Calculated properties

[SevenNet-0 (machine-learned potential)] CdLaAu2Zn2 (space group P-3m1, No. 164), [11-20] axis strained uniaxially by +0.75%: volume = 21.2 Å³ per atom
[PET-OMat-S+D3(BJ) (machine-learned potential)] Cd5HgSe4Te2 (space group P3m1): C44 = 11.32 GPa, Poisson's ratio (Voigt–Reuss–Hill average) = 0.369, polycrystalline longitudinal sound velocity = 3.230 km/s, polycrystalline shear wave velocity = 1.472 km/s, θD from elastic constants = 157.6 K
[SevenNet-l3i5 (machine-learned potential)] Pt2Fe5Pd3 (space group P2/m, No. 10): volume = 13.9 Å³ per atom
[PBEsol] SnTe (space group F-43m): reflectance (589 nm) = 31.50 %, refractive index at 589 nm = 3.153, absorption index k at 589 nm = 1.078, refractive index at 193 nm = 1.012, absorption index k at 193 nm = 1.644; vs lab value: SnTe (Fm-3m): refractive index 6.5
[r²SCAN] Au6InSb (space group I4/mmm, No. 139): C33 = 227.3 GPa, C44 = 17.76 GPa, Poisson's ratio (Voigt–Reuss–Hill average) = 0.414, polycrystalline longitudinal sound velocity = 3.044 km/s, polycrystalline shear wave velocity = 1.167 km/s, θD from elastic constants = 146.9 K
[PBEsol] Cu2SiSe2Te (space group Imm2, No. 44): heat of formation = -0.20 eV/atom
[PBEsol] CuAgBiF8 (space group Cm, No. 8): near-Fermi-level density of states (DOS, window half-width ≈ 0.4 eV) = 0.370 states/eV per atom, spin polarisation near the Fermi level = -11.01 %, maximum atom-resolved spin moment = 0.656 Bohr magnetons
[r²SCAN] RuPtP (space group F-43m, No. 216): bulk modulus = 255 GPa
[HSE06] CdZnGe2As4 (space group I-4, No. 82), uniaxial strain ∥ [001]: +1.6%, transverse dimensions constant: calculated bandgap = 0.65 eV
[r2SCAN+rVV10] Ti2ZrMoS8 (space group P2/m) (remark: doubtful): bulk modulus = 39 GPa
[vdW-DF-cx] Mg2CdZnO4 (space group P3m1, No. 156), +2.4% (0001) biaxial strain: volume = 13.4 Å³ per atom
[MACE-MPA-0 (machine-learned potential)] B7NP6 (space group R3m, No. 160): lowest zone-center optical phonon frequency (negative if imaginary) = 91.30 1/cm